When SnCl4 adsorbed on Si(100)-(2×1), with one H on each dimer atom (coverage 0.85 per nm², intact) is calculated with ωB97M-V//r2SCAN+rVV10 (remark: not checked against measurements; at best metastable, as a reacted form is lower in r2SCAN+rVV10), the adsorbate binding energy Eb (more negative = stronger binding) is -0.51 eV. When tantalum disilicide (TaSi2) (P6222, hexagonal) (exactly stoichiometric) is calculated with r2SCAN + transition-state theory with r2SCAN vibrations (remark: this method missed its lab check on diffusion in compounds; a lower path may exist), the local Arrhenius slope −kB ∂ln D/∂(1/T) at 300 °C for net-transport, non-tracer D of whole formula units along c is 5.62 eV, the log10 of the mass-transport (not tracer) diffusion coefficient of whole formula units in cm²/s at 100 °C along the c axis is -76.0, the log10 of the mass-transport (not tracer) diffusion coefficient of whole formula units in cm²/s at 300 °C along the c axis is -49.5, the log10 of the mass-transport (not tracer) diffusion coefficient of whole formula units in cm²/s at 400 °C along the c axis is -42.1, the pre-exponential factor of the net-transport (non-tracer) diffusion coefficient of whole formula units along the c axis is 0.9 cm²/s and the diffusional activation volume, net transport of stoichiometric formula units rather than tracer, c direction is 1.22 atomic volumes. When the reaction O-H* + HfCl4 → O-HfCl3* + HCl at a full inhibitor layer of 2,2,6,6-tetramethyl-3,5-heptanedione (enol) (bound by Hthd + OH* → C11H19O2* + H2O; 1.7 per nm²) on amorphous HfO2 with 6.7 OH/nm² (1.19 nm² supercell, gas pressure 10 Pa) is calculated with transition-state theory on r2SCAN+rVV10 (remark: not checked against measurements; a surface atom is drawn up, over an unknown barrier; an unconfirmed saddle; one patch of a glass that a learned potential made; with estimated vibrations), the log10(net TOF / s⁻¹) at 150 °C, without competing reactions is -8.2, the log10(net TOF / s⁻¹) at 250 °C, without competing reactions is -6.9 and the log10(net TOF / s⁻¹) at 350 °C, without competing reactions is -5.9. We ran r2SCAN on a peroxide defect (q = +2) formed by hole self-trapping in amorphous In-Ga oxide with In:Ga = 2:1 (Fermi level at the conduction band minimum, against the perfect film) (remark: a learned potential made the glass; not checked against measurements, and a related check on crystals missed) and found that its standard deviation over sites at the top of the valence band of the formation energy (charge +2) is 0.29 eV. When CH2C adsorbed on Co(0001) is calculated with RPBE//rev-vdW-DF2 (remark: the same calculation in rev-vdW-DF2 missed its lab check), the formation energy (reference species: CH4(g), H2(g)) is 2.82 eV. We ran rev-vdW-DF2//r2SCAN+rVV10 on Si(OEt)4 adsorbed on a free monolayer of h-BN (non-dissociative adsorption, θ = 0.74 nm⁻²) (remark: not checked against measurements) and found that its adsorbate binding energy Eb (more negative = stronger binding) is -0.66 eV. When gaseous GeF4(py) (name: tetrafluoro(pyridine)germanium) is calculated with binary-encounter-Bethe (BEB) theory on Hartree-Fock orbitals with an ωB97M-V threshold (remark: not checked against measurements), the σ_ion (total, electron impact, 100 eV) is 16.2 Å², the σ_ion (total, electron impact, 200 eV) is 14.1 Å², the σ_ion (total, electron impact, 500 eV) is 8.94 Å² and the σ_ion (total, electron impact, 1000 eV) is 5.59 Å². When the gas-phase reaction between SiHCl3 and SiH2 yielding the insertion product SiH2ClSiHCl2 is calculated with transition-state theory with Eckart tunneling on ωB97M-V//ωB97X-D3(BJ) (remark: this method missed its lab check on rates; overstated, as the saddle lies below the reactants; may be far slower at low pressure), the decadic logarithm of the fraction of reactive collisions in the infinite-pressure limit at 100 °C is -2.4, the decadic logarithm of the fraction of reactive collisions in the infinite-pressure limit at 200 °C is -2.8, the decadic logarithm of the fraction of reactive collisions in the infinite-pressure limit at 300 °C is -3.0 and the decadic logarithm of the fraction of reactive collisions in the infinite-pressure limit at 400 °C is -3.2.